{"formula": "substrate-free HfO2 film with a thickness of 3 cation layers, cut parallel to the (111) plane of the polar Pca21 crystal", "case": "clean slab with relaxed in-plane lattice vectors, areas from the initial (as-cut) cell, polar axis along [001]", "xc": "one-shot HSE06 on r2SCAN+rVV10 orbitals and geometries", "remark": "not checked against measurements", "energy of the crystal that it was cut from relative to the bulk monoclinic (P21/c) phase [meV per cation]": 71.9}
{"formula": "substrate-free Hf0.5Zr0.5O2 film with a thickness of 3 cation layers, cut parallel to the (111) plane of the polar Pca21 crystal", "case": "polar axis c, Hf and Zr in alternate planes, in-plane lattice relaxed, with areas as cut, bare", "xc": "PBEsol on r2SCAN+rVV10 geometries", "remark": "not checked against measurements", "energy of the crystal that it was cut from relative to the bulk monoclinic (P21/c) phase [meV per cation]": 55.2, "vacuum level at the polarization's positive face minus that at its negative face [eV]": -1.10}
{"formula": "free-standing ZrO2 slab (parent phase: non-polar orthorhombic Pbcn, orientation: (011), cation layers: 7)", "case": "clean slab, indexed to a 5.0 × 5.6 × 5.2 Å bulk cell", "xc": "HSE06 on r2SCAN+rVV10 geometries", "remark": "not checked against measurements", "energy of the crystal that it was cut from relative to the bulk monoclinic (P21/c) phase [meV per cation]": 112.1}